r²SCAN + T-matrix and Boltzmann transport run on 4H-SiC in No. 186, yttrium substitutional on carbon (Y_{C}), 4H polytype, quasi-cubic (k) C site, charge +2, 1 unpaired electron, Y relaxed off the site, no free-carrier scattering, 1e20 defects/cm³, averaged over directions (remark: this method missed its lab check on dopants that give free carriers; leaves out scattering by the defect's spin or reorientation) finished: κL (300 K, defect mass perturbation only) = 179 W m⁻¹ K⁻¹
PBEsol (partly with r²SCAN force constants) + T-matrix and Boltzmann transport run on AlN, hafnium substitutional on aluminum (Hf_{Al}), charge +1, no free-carrier scattering, 1e20 defects/cm³, averaged over directions (remark: the same calculation in r2SCAN missed its lab check on dopants that give free carriers; the defect's scattering is probably a little low) finished: κL (300 K, defect IFC perturbation only) = 211 W m⁻¹ K⁻¹